Calculated properties

## hydroxylated (001)-oriented monoclinic ZrO<sub>2</sub> surface with 7.5 × 10¹⁴ bridging OH/cm², band of the Hf-Cl stretch of Cl bonded to Hf (2 modes per cell) at the reacting site after the step O-H* + HfCl4 → O-HfCl3* + HCl, 1.1 nm² supercell
GGA-PBEsol results
remark: such values missed their lab check in r2SCAN+rVV10; the product may have lower forms; less sure, as it couples to atoms that were held
intensity-weighted average harmonic wavenumber: 321 1/cm

## amorphous In-Ga-Zn oxide (In:Ga:Zn = 3:2:1), nearest metal to an H on metal at interstitial H (charge -1)
r2SCAN ΔSCF results
remark: not checked against measurements; a learned potential made the glass; without the cell's charged background, about 0.2 eV higher per unit of positive charge; some sites aren't minima in HSE06; some sites include a lasting rearrangement of the glass; most sites probably have a lower form
average In 3d binding energy shift for 16 sites occupied by In, with respect to the In average in the defect-free film: -0.08 eV
lowest In 3d binding energy shift among 16 In sites with respect to the In average in the defect-free film: -0.79 eV
ΔBE(In 3d) relative to the In mean in the defect-free film (max of 16 In sites): 0.37 eV
site-averaged indium 3d core-electron binding energy shift (ΔCEBE) for the 5 sites bonded to 4 oxygen and 1 hydrogen atoms, relative to the indium mean in the defect-free film: -0.15 eV
site-averaged indium 3d core-electron binding energy shift (ΔCEBE) for the 10 sites bonded to 5 oxygen and 1 hydrogen atoms, relative to the indium mean in the defect-free film: -0.03 eV

## the gas-phase dissociative ionization e⁻ + Zr(NHMe)(NMe2)3 → Zr(NHMe)(NMe2)2 + NMe2⁺ (rearranged) + 2 e⁻
PBE0-D3(BJ)//ωB97X-D3(BJ) results
remark: not checked against measurements
minimum energy thermochemically required for the reaction at 0 K: 9.48 eV

## wurtzite zinc oxide, Na–Na complex (Na<sub>Zn</sub>–Na<sub>Zn</sub>), global-minimum configuration found for each charge state
HSEsol results
remark: not checked against measurements
relaxation volume for q = -1, E<sub>F</sub> at the VBM: 11.3 Å^3
relaxation volume at charge -1, Fermi level at the bottom of the conduction band: 8.9 Å^3
sensitivity of the defect formation energy to biaxial tensile strain in the (001) plane, charge state -1, electron chemical potential at the VBM: -142 meV/%
strain sensitivity of the charged-state formation energy at the VBM, q = -1, uniaxial tensile stress along [100], signed per unit tensile strain: -39 meV/%

## the reaction SiH3N(CH3)2* → SiH2N(CH3)2* + H* on Ni/Si-terminated NiSi(111) precovered with 1.9 dmap per nm², 1.54 nm² cell, dmap: 1-dimethylamino-2-propoxide
optB88-vdW//rev-vdW-DF2 results
remark: the same calculation in rev-vdW-DF2 missed its lab check on clean surfaces' barriers; an adsorbed state may be short-lived; the layer has a lower arrangement that the search missed
activation energy from the adsorbed reactant: 0.21 eV

## diamond cubic silicon (#227), Au–Mn complex (Au<sub>Si</sub>–Mn<sub>i</sub>), charge +1, spin 3/2, about C3v symmetry, nucleus: Si with 4 Si at 2.34 to 2.35 Å, 4.84 Å from the atom with the most spin, mean of 3 alike
PBEsol on HSE06 geometries results
remark: may be spin-contaminated; sensitive to the k-mesh; the isotropic part lacks core polarization
isotropic hyperfine constant a(²⁹Si): -8.56 MHz
²⁹Si anisotropic HFCC A<sub>aniso</sub> (A∥ = A<sub>iso</sub> + 2A_aniso): -1.27 MHz

## clean GaP (110) facet, reaction N (adatom) + P (top layer) → N (top layer) + P (adatom) (incorporation of an adatom), surface cell area 1.25 nm²
rev-vdW-DF2//r2SCAN+rVV10 results
remark: not checked against measurements; includes a rearrangement of the surface
incorporation energy (negative if favorable): -0.25 eV

## α-gallium nitride, B–Fe complex (B<sub>Ga</sub>–Fe<sub>Ga</sub>), spin state with total moment 5 μB for defect charge 0 and 4 μB for defect charge -1
HISS results
remark: such values missed their lab check
vertical luminescence energy for conduction-band electron capture, initial defect charge 0: 0.82 eV
vertical photoionization energy for electron emission from charge state -1: 2.08 eV
vertical PL energy, valence band hole captured by the defect at q = -1: 1.98 eV
vertical photoionisation energy for hole release from charge state 0: 3.23 eV

## h-boron nitride, C–C complex (C<sub>N</sub>–C<sub>N</sub>), at the measured lattice, charge +1, spin 1/2, about C2v symmetry, nucleus: B with 2 N at 1.42 to 1.43 Å and 1 C at 1.52 Å, 1.52 Å from the atom with the most spin, mean of 2 alike
DD-PBE0 on HSE06 geometries results
¹¹B Fermi contact term A<sub>iso</sub>: -8.03 MHz
A<sub>dip</sub>(¹¹B) (A∥ = A<sub>iso</sub> + 2A_dip): -0.97 MHz
boron-11 quadrupole coupling constant (QCC): 4.09 MHz
integrated spin magnetization in the atom's Voronoi volume: 0.015 electrons

## gas-phase dissociative electron attachment e⁻ + GeMe3(NHMe) → GeMe2(NHMe) + CH3⁻
CCSD(T)//ωB97X-D3(BJ) results
remark: not checked against measurements
minimum energy thermochemically required for the reaction at 0 K: 3.30 eV

## SiH<sub>3</sub>CH<sub>3</sub>(ads) → SiH<sub>2</sub>CH<sub>3</sub>(ads) + H(ads) on TaSi<sub>2</sub>(10-12) (Si termination, I precoverage 6.5 nm⁻²), 1.53 nm² surface supercell
rev-vdW-DF2 results
remark: not checked against measurements; the surface itself rearranges; an adsorbed state may be short-lived; the search may have missed a lower arrangement of the layer
reaction energy with each species adsorbed separately: 0.51 eV

## a single In adatom on bare WC(0001), ending in W
r2SCAN+rVV10 results
shortest adatom–W bond length at the saddle point of the hop with the lowest activation energy: 2.94 Å
transition-state height above the clean surface's topmost atom, for the lowest-barrier hop: 2.61 Å
atoms-in-molecules (AIM) charge at the saddle point of the minimum-barrier hop: 0.27 e
absolute value of the Hirshfeld-projected spin moment on the adatom, easiest-hop TS: 0.00 Bohr magnetons

## wurtzite polymorph of ZnO with Se substituting for 4.17 of every 100 anions, mechanically free, Zn<sub>48</sub>O<sub>46</sub>Se<sub>2</sub> cell, lowest of the unconstrained pathways found for reversing the polarization of 48 formula units
HSE06 on r2SCAN+rVV10 geometries results
remark: not checked against measurements
ferroelectric switching barrier: 50.5 meV per formula unit

## V2AlC (P63/mmc), O trapped at a vacancy of V, O next to 3 Al and 1 V
r²SCAN results
O vibrational energy ħω (lowest of three modes, frozen host lattice): 44 meV
second-lowest of the three local vibrational mode energies of O (host atoms fixed): 75 meV
highest O vibrational frequency ħω in the rigid-lattice approximation: 75 meV

## HfAl<sub>2</sub>O<sub>5</sub> in the amorphous state, one Ne atom, most stable location in one simulation box, center-to-nearest-atom distance in undisturbed glass: 2.43 Å, shortest contact: Ne···O 2.54 Å
r2SCAN+rVV10 results
remark: not checked against measurements; a learned potential made the glass
solution energy (relative to the free gas, negative if bound): 0.18 eV
ZPE correction to the solution energy: 0.03 eV

## CH<sub>3</sub>OH* dissociation to CH<sub>2</sub>OH* + H* on F/Ru(0001) with 11.8 F atoms/nm², 1.02 nm² surface supercell
harmonic transition-state theory on r2SCAN+rVV10//rev-vdW-DF2 results
remark: the same calculation in rev-vdW-DF2 missed its lab check on clean surfaces' barriers; the barrier may be too high, as the path starts above the reactants' lowest state; any barrier to entering the layer is left out
log10 of the reactive sticking probability at 300 °C, assuming no blocking by the layer: -5.4

## Si (Fd-3m) with Ti on 0.781% of the Si sites (3.9×10²⁰ cm⁻³), periodic array of neutral dopants, at the undoped r2SCAN lattice
r²SCAN results
average relative change in lattice parameter for an unconstrained cell: 0.124 %
relative change in lattice parameter per unit dopant concentration: 3.20 Å^3

## amorphous In-Ga-O with In:Ga = 3:1, In atom (with a share of the trapped electrons; neighbours O at 2.13, 2.20, 2.22 and 2.37 Å; nearest metal In at 2.88 Å; 4.44 Å from the defect) at interstitial H (charge -1; as a hydroxyl; nearest metals In at 2.5 Å, Ga at 2.7 Å, In at 2.8 Å, In at 2.8 Å and In at 3.1 Å)
HSE06 on r2SCAN geometries results
remark: such values missed their lab check, which had only other elements; a learned potential made the glass; metals trap two of the electrons, and in HSE06 such forms are almost never as stable as charge +1; the sign means little, as η is near 1
¹¹⁵In quadrupolar coupling constant C_Q: 225 MHz
EFG tensor asymmetry: 0.92

## amorphous InGaZnO4 of low density (4.75 g/cm³), O atom (neighbours In at 2.08 Å (which has 5 O), In at 2.09 Å (6 O), In at 2.12 Å (5 O)), defect-free, quenched sample 6, 1 eV broadening, energy scale calibrated to ZnO's measured peak
r2SCAN with half a core hole results
remark: not checked against measurements; a learned potential made the glass
oxygen K-edge photoabsorption cross section at peak 1 of 2: 0.89 Mb
O K-edge XAS peak cross-section (peak 2 of 2): 1.12 Mb

## ordered Hf<sub>0.5</sub>Zr<sub>0.5</sub>O<sub>2</sub> (#7), Rh atom occupying a Hf lattice site (Rh<sub>Hf</sub>), polar orthorhombic phase, Hf and Zr in alternate (001) planes, charge +1, spin 1, about C1 symmetry, nucleus: Zr with 7 O at 2.06 to 2.28 Å, 3.64 Å from the atom with the most spin
HSE results
remark: hardly checked against measurements for such a metal; the isotropic part lacks core polarization
⁹¹Zr anisotropic hyperfine coupling constant b (A∥ = a + 2b): -1.00 MHz

## 4H-silicon carbide (#186), Ga–Sc complex (Ga<sub>Si</sub>–Sc<sub>Si</sub>), 4H polytype, charge -1, spin 1/2, on the hexagonal site of Si and the quasi-cubic site of Si, about Cs symmetry, nucleus: C with 3 Si at 1.84 to 1.85 Å and 1 Ga at 1.98 Å, 3.11 Å from the atom with the most spin, mean of 2 alike
r2SCAN on HSE06 geometries results
remark: in a test radical the isotropic part was over 25% off the all-electron value
isotropic HFCC for ¹³C: 6.01 MHz
¹³C anisotropic hyperfine parameter b (A∥ = a + 2b): 3.62 MHz

## amorphous In-Zn-O with In:Zn = 1:1, O atom (bonded to 1 In and 2 Zn at 1.88 to 2.09 Å), defect-free, melt-quenched sample 7
r2SCAN with semicore states results
remark: such values missed their lab check; a learned potential made the glass
¹⁷O C_Q: 1.99 MHz

## amorphous indium gallium zinc oxide with an atomic ratio of In:Ga:Zn = 2:3:1, O atom (neighbours Zn at 1.91 Å (which has 4 O), In at 2.09 Å (5 O), In at 2.11 Å (5 O); 2.46 Å from the defect) at an O vacancy (charge 0; the missing O was bonded to 2 In and 1 Ga; nearest metals Ga at 1.5 Å, In at 1.7 Å, In at 2.5 Å, Ga at 2.8 Å and Zn at 3.1 Å)
LAK ΔSCF on r2SCAN geometries results
remark: not checked against measurements; a learned potential made the glass
O 1s chemical shift in binding energy, referenced to the average of all O sites in the defect-free film: -0.06 eV

## clean Ge(100)-p(2×2) with buckled dimers, N atom (bonded to H and 2 C) of intact adsorbed pyrrole, coverage = 0.78/nm2
r2SCAN ΔSCF on r2SCAN+rVV10 geometries results
remark: not checked against measurements; less sure, as electrons probably drifted into a level that the hole pulls down
core-level N 1s binding-energy shift (relative to N bonded to H and 2 C in gaseous pyrrole): -0.70 eV
final-state (screening) part of the N 1s shift (relative to N bonded to H and 2 C in gaseous pyrrole): -2.34 eV

## SiH<sub>2</sub>Cl adsorbed on Si-terminated CoSi<sub>2</sub>(111) precovered with 1.3 iPr-amd per nm², 1.49 nm² cell, iPr-amd: N,N'-diisopropylacetamidinate
rev-vdW-DF2 results
remark: this method missed its lab check on clean surfaces
E<sub>f</sub> [SiH<sub>4</sub>(g)/HCl(g)/H<sub>2</sub>(g) reference]: -1.75 eV

## amorphous indium gallium zinc oxide with an atomic ratio of In:Ga:Zn = 1:2:1, H atom (of a hydroxyl; nearest O at 0.994 and 1.81 Å; its O has Ga at 2.03 Å (which has 5 O), Zn at 2.04 Å (4 O), In at 2.16 Å (6 O)) at interstitial H (charge +1; as a hydroxyl; nearest metals Zn at 2.4 Å, Ga at 2.5 Å, In at 2.7 Å, Zn at 2.8 Å and Zn at 2.9 Å)
HSE06 on r2SCAN geometries results
remark: such values missed their lab check, which had only other elements; a learned potential made the glass
NQCC C_Q for ²H: 0.211 MHz
EFG tensor asymmetry: 0.01

## dissociation of adsorbed CH<sub>3</sub>OH into adsorbed CH<sub>3</sub>O and H on Rh(211) at an EtCp precoverage of 1.7 nm⁻², 1.78 nm² surface supercell
RPBE//rev-vdW-DF2 results
remark: not checked against measurements
reaction energy with each species adsorbed separately: -0.42 eV

## H_i defect in amorphous In-W oxide, cation ratio In:W = 14:1, sample #3, 156 atoms
HSE results
remark: a learned potential made the glass; the activation energy is too high, to judge by measurements on In-Ga-Zn oxides
minimax barrier for long-range diffusion starting at the lowest-energy site, charge state +1: 1.35 eV

## Cu_W substitutional defect at the coincidence-site interface of tetragonal-phase WSi<sub>2</sub>(110) and N-terminated TiN(111), area per solute 0.71 nm², supercell with 4:9 surface cells, rotation angle 0.2°, in-plane strains in TiN of 1.2% and 0.4%
r²SCAN results
remark: not checked against measurements; an idealized interface, with no sites tried inside the TiN; the solute relaxes over 1 Å off that site
energy change on moving the solute from a substitutional site in bulk WSi<sub>2</sub> to the most stable segregation site: -2.72 eV

## quartz (silica) (#154), Hf–Cu complex (Hf<sub>Si</sub>–Cu<sub>i</sub>), global-minimum configuration found for each charge state
r²SCAN results
remark: the supercell may bias an open shell's anisotropy; not checked against measurements
lowest of the three principal elastic dipole components, charge +2, Fermi level pinned to the VBM (positive = lattice dilation): -4.1 eV
elastic dipole P<sub>mid</sub> (intermediate eigenvalue, positive for outward expansion of the crystal), charge +2, E<sub>F</sub> = VBM: 2.7 eV
largest principal elastic dipole component, q = +2, Fermi level referenced to and set at the VBM (positive sign for lattice dilation): 12.2 eV

## amorphous Ga-Zn-O with Ga:Zn = 5:1, O atom (bonded to 3 Ga at 1.86 to 1.93 Å), defect-free, melt-quenched sample 6
LAK on r2SCAN geometries results
remark: such values missed their lab check; a learned potential made the glass
¹⁷O C_Q: 5.88 MHz

## 4H-SiC (P63mc) with Be on 2.78% of the C sites (1.3×10²¹ cm⁻³), periodic array of neutral dopants, site beside 4 Si (quasi-cubic), at the undoped r2SCAN lattice, site symmetry 3m, no spin-orbit coupling
HSE06 on r2SCAN geometries results
remark: not checked against measurements; another form is close in energy, and other methods may prefer it
shift upon doping of the lowest component of the split minority-spin CBM: 0.059 eV
weight of the conduction band minimum (CBM) state in its lowest split level, minority spin: 55 %
shift due to doping of the second-lowest minority-spin level arising from the splitting of the conduction band minimum (CBM): 0.302 eV
minority-spin spectral weight of the second-lowest level of the split conduction band edge: 40 %